Calculated properties

Ba4SrHf5O15 (R-3m)
functional: r²SCAN
density: 8.13 g/cm3
signed distance to the hull of all other phases (positive above): 9 meV atom⁻¹
E_coh: 7.02 eV per atom

La2SnTe (I41/amd)
functional: r2SCAN+rVV10
density: 6.26 g/cm3
signed distance to the hull of all other phases (positive above): 3 meV atom⁻¹
E_coh: 5.04 eV per atom
Fermi-level density of states: 0.18 per eV per atom

SrNiIn4 (Cmcm)
functional: r2SCAN+rVV10
density: 7.27 g/cm3
signed distance to the hull of all other phases (positive above): 11 meV atom⁻¹
E_coh: 3.31 eV per atom
Fermi-level density of states: 0.36 per eV per atom

Ti2WIn (Fm-3m)
functional: r²SCAN
density: 9.58 g/cm3
signed distance to the hull of all other phases (positive above): 107 meV atom⁻¹
E_coh: 5.05 eV per atom
Fermi-level density of states: 0.71 per eV per atom